First-principles data

Q: What does r²SCAN+rVV10 give for NbW2TiSe8 (Pmm2)?
A: The density is 7.344 g cm⁻³, the average nearest-neighbor distance ⟨dNN⟩ is 2.542 Å, the lattice parameter a is 3.376 Å, the lattice constant b is 12.96 Å, the unit-cell edge length c is 5.892 Å and the average of the 6 shortest interatomic distances from the Ti site is 2.565 Å.

Q: What does PBE give for Nb1 O6 Pb2 Ti1 (Pmm2)?
A: The density is 8.255 g cm⁻³, the average nearest-neighbor distance ⟨dNN⟩ is 2.120 Å, the lattice parameter a is 4.032 Å, the lattice constant b is 8.060 Å, the unit-cell edge length c is 4.030 Å and the average of the 6 shortest interatomic distances from the Nb site is 2.021 Å.

Q: What does r2SCAN give for vacancy-ordered double perovskite rubidium hexaiodoplatinate(IV) (under biaxial strain of -3% in the (001) plane)?
A: The density is 5.252 g cm⁻³, the average nearest-neighbor distance ⟨dNN⟩ is 2.959 Å, the minimum first-shell distance around Rb is 3.908 Å, the longest Rb–X distance (X = first-shell neighbor) is 4.023 Å and the out-of-plane strain ε⊥ for the (001) orientation is 2.943 %.

Task: estimate the PBEsol result for Mo1 Se9 W2 (Cmmm).
Answer: density 5.112 g cm⁻³, average nearest-neighbor distance ⟨dNN⟩ 2.447 Å, lattice parameter a 9.504 Å, lattice constant b 16.45 Å, unit-cell edge length c 4.880 Å and average of the 2 shortest interatomic distances from the Se site 2.453 Å

Q: What does PBEsol give for Ga1 In1 N4 Zr2 (Cmmm)?
A: The density is 7.433 g cm⁻³, the average nearest-neighbor distance ⟨dNN⟩ is 2.235 Å, the lattice parameter a is 6.411 Å, the lattice constant b is 9.206 Å, the unit-cell edge length c is 3.203 Å and the average of the 6 shortest interatomic distances from the Ga site is 2.203 Å.

Q: What does PBEsol give for O7 Sr3 Zr2 (I4/mmm)?
A: The density is 5.215 g cm⁻³, the average nearest-neighbor distance ⟨dNN⟩ is 2.191 Å, the lattice parameter a is 4.125 Å, the unit-cell edge length c is 20.85 Å and the average of the 6 shortest interatomic distances from the Zr site is 2.069 Å.

Task: estimate the PBE+D3(BJ) result for Hf1 S1 Se1 (P3m1).
Answer: density 6.980 g cm⁻³, average nearest-neighbor distance ⟨dNN⟩ 2.584 Å, lattice parameter a 3.662 Å, unit-cell edge length c 5.931 Å and average of the 6 shortest interatomic distances from the Hf site 2.606 Å

Q: What does LDA give for Mg2PbAsBr3 (P4/mmm)?
A: The density is 5.166 g cm⁻³, the average nearest-neighbor distance ⟨dNN⟩ is 2.828 Å, the lattice parameter a is 5.656 Å, the unit-cell edge length c is 5.732 Å and the average of the 6 shortest interatomic distances from the As site is 2.841 Å.

Task: estimate the PBE result for rock-salt zinc monoxide (Fm3̄m) (under biaxial strain of -3% in the (110) plane).
Answer: density 6.828 g cm⁻³, average nearest-neighbor distance ⟨dNN⟩ 2.104 Å, minimum first-shell distance around Zn 2.104 Å, longest Zn–X distance (X = first-shell neighbor) 2.171 Å and out-of-plane strain ε⊥ for the (110) orientation 3.041 %
Experimentally, unstrained ZnO (rock salt, Fm-3m) has a density of 6.91 g/cm³.

Task: estimate the PBEsol result for Hf1 Mo3 N6 Nb2 (P6̄m2) (P6̄m2 ordering, 17% unlike pairs).
Answer: density 9.917 g cm⁻³, average nearest-neighbor distance ⟨dNN⟩ 2.159 Å, lattice parameter a 2.951 Å and unit-cell edge length c 32.69 Å

Q: What does r2SCAN give for Al1 Ga2 N3 (I4̄m2)?
A: The density is 5.221 g cm⁻³, the average nearest-neighbor distance ⟨dNN⟩ is 1.919 Å, the lattice parameter a is 3.153 Å, the unit-cell edge length c is 13.34 Å and the average of the 4 shortest interatomic distances from the N site is 1.929 Å.

Task: estimate the PBEsol result for Co3 Ge2 Si1 Zr3 (P6̄).
Answer: density 7.775 g cm⁻³, average nearest-neighbor distance ⟨dNN⟩ 2.516 Å, lattice parameter a 6.317 Å, unit-cell edge length c 3.855 Å and average of the 15 shortest interatomic distances from the Zr site 2.956 Å

Task: estimate the rev-vdW-DF2 result for Pt2 Sb2 Sn1 Te6 (R3m).
Answer: density 8.292 g cm⁻³, average nearest-neighbor distance ⟨dNN⟩ 2.919 Å, lattice parameter a 4.163 Å, unit-cell edge length c 60.76 Å and average of the 3 shortest interatomic distances from the Pt site 2.742 Å

Task: estimate the PBE result for As5 Ga7 P2 (R3m).
Answer: density 4.793 g cm⁻³, average nearest-neighbor distance ⟨dNN⟩ 2.441 Å, lattice parameter a 4.015 Å, unit-cell edge length c 68.85 Å and average of the 4 shortest interatomic distances from the Ga site 2.459 Å

Task: estimate the PBEsol result for Cu1 Ga1 O8 W2 (C2/c).
Answer: density 8.152 g cm⁻³, average nearest-neighbor distance ⟨dNN⟩ 1.885 Å, lattice parameter a 9.190 Å, lattice constant b 11.34 Å, unit-cell edge length c 4.918 Å and ∠(a, c) of the conventional cell 90.69 °

Q: What does r2SCAN give for Cu2 Hg1 Te4 Ti1 (I4̄2m)?
A: The density is 6.349 g cm⁻³, the average nearest-neighbor distance ⟨dNN⟩ is 2.624 Å, the lattice parameter a is 6.153 Å, the unit-cell edge length c is 12.24 Å and the average of the 4 shortest interatomic distances from the Ti site is 2.638 Å.